InNpO4 in Cmmm by r2SCAN+U -> Vzz(In) 9.87 ×10²¹ V/m², η of the EFG at In 0.83, abs(CQ) for In 184 MHz, highest In NQR frequency 28.9 MHz
ZrZnIn2 in P4/mmm by r2SCAN -> Vzz(Zr) 0.84 ×10²¹ V/m², η of the EFG at Zr 0.00, abs(CQ) for Zr 3.58 MHz, highest Zr NQR frequency 1.07 MHz, Vzz(Zn) 4.80 ×10²¹ V/m², η of the EFG at Zn 0.00